At the r2SCAN+rVV10 level, C4H12F3FeN2O4S [P-1] shows an enthalpy of formation of -0.9 eV atom⁻¹. According to r2SCAN, ZnNiZrSc [F-43m] has an enthalpy of formation of -0.3 eV atom⁻¹. At the r2SCAN+rVV10 level, ReAg3Cl7 [Cm] shows an enthalpy of formation of -0.7 eV atom⁻¹. According to r2SCAN, CuZr4As [P4/mcc] has an enthalpy of formation of -0.5 eV atom⁻¹. According to r2SCAN, Al4NiHo [Cmcm] has an enthalpy of formation of -0.6 eV atom⁻¹. At the r2SCAN+rVV10 level, TlK2Br3 [Immm] shows an enthalpy of formation of -1.6 eV atom⁻¹. At the r2SCAN level, Pt2FeMo [I4/mmm] shows an enthalpy of formation of -0.3 eV atom⁻¹. According to r2SCAN, BiLaCaBaO6 [P-1] has an enthalpy of formation of -2.6 eV atom⁻¹.